Q: What does PET-OMat-S (machine-learned potential) give for Co2InMn (Fm-3m)?
A: The bulk modulus is 142 GPa.